DFT results

CH₃OH* on CO-precovered Mo(110), 12.5 CO nm⁻², in-plane cell area 1.12 nm²
functional: r2SCAN+rVV10//rev-vdW-DF2
remark: the same calculation in rev-vdW-DF2 missed its lab check on clean surfaces
E_ads (negative if bound): -0.93 eV
shift in adsorption energy vs. the clean surface (positive if weaker): 0.03 eV

Ir(hfac)(CO)2 adsorbed on Ir(211) precovered with 1.1 hfac per nm², 1.82 nm² cell, hfac: hexafluoroacetylacetonate
functional: rev-vdW-DF2
remark: this method missed its lab check on clean surfaces
E_ads (negative if bound): -3.93 eV

RuCl2(CO)3 adsorbed on Ru(0001) precovered with 15.7 Zn per nm², 1.59 nm² cell
functional: rev-vdW-DF2
remark: this method missed its lab check on clean surfaces; it may split as it lands
E_ads (negative if bound): -2.20 eV

AlH₂Cl adsorbed on the Al/Ru-terminated RuAl(110) surface
functional: rev-vdW-DF2
remark: this method missed its lab check
E_ads (negative if bound): -3.84 eV
formation energy relative to Al(s), HCl(g) and H₂(g): -4.02 eV